DFT results

## diffusion of the pair of substitutional B and a vacancy on Si sites along the Σ5 (310)[001] symmetric tilt grain boundary in fluorite CoSi2
PBEsol results
remark: not checked against measurements
ΔE_seg (reference: same defect in bulk CoSi2, negative = segregation favored): -2.39 eV